Calculations on ZnRh2NiC (P4/mmm) with SCAN+rVV10 yield a density of states N(E) averaged over approximately E_F ± 0.2 eV of 0.233 states/eV per atom. Calculations on Y2SiTe (#141) (constrained to the Y2SiSe lattice) with PBEsol yield a density of states N(E) averaged over approximately E_F ± 0.2 eV of 0.214 states/eV per atom. Calculations on In6Al2O (Fm-3m) with HSE06 yield a density of states N(E) averaged over approximately E_F ± 0.2 eV of 0.389 states/eV per atom. With r2SCAN-L, we obtain for MgTiNi2 (#225) (constrained to the MgZrNi2 lattice) a density of states N(E) averaged over approximately E_F ± 0.2 eV of 0.907 states/eV per atom, an average Fermi velocity of 3.633 10⁵ m/s and a maximum spin magnetic moment on a single atom of 0.005 μB. With SG4, we obtain for Zn3AlO4 (#121) a density of states N(E) averaged over approximately E_F ± 0.2 eV of 0.104 states/eV per atom. With vdW-DF-cx, we obtain for Ni3InSn2 (#191) (+3% equibiaxial strain in (0001), other strain components zero) a density of states N(E) averaged over approximately E_F ± 0.2 eV of 0.421 states/eV per atom, a strain-induced change in total energy of 24.68 meV/atom and a direction-averaged in-plane stress σ_ip (positive for tension) of 6.914 GPa. Calculations on Au2AgAl (P4/mmm) with WC yield a density of states N(E) averaged over approximately E_F ± 0.2 eV of 0.266 states/eV per atom. With LDA, we obtain for MgHfRh4Zn2 (#123) a density of states N(E) averaged over approximately E_F ± 0.2 eV of 0.353 states/eV per atom. Calculations on Ta4WTi (#123) with SCAN yield a density of states N(E) averaged over approximately E_F ± 0.2 eV of 1.427 states/eV per atom. With r2SCAN+rVV10, we obtain for Co2AlSi2 (#164) (+1.5% isotropic strain within the (10-10) plane) a density of states N(E) averaged over approximately E_F ± 0.2 eV of 0.286 states/eV per atom. Calculations on NiLi7 (#225) with LDA yield a density of states N(E) averaged over approximately E_F ± 0.2 eV of 0.422 states/eV per atom. With AM05, we obtain for PtNiCoAl3 (#99) a density of states N(E) averaged over approximately E_F ± 0.2 eV of 0.495 states/eV per atom.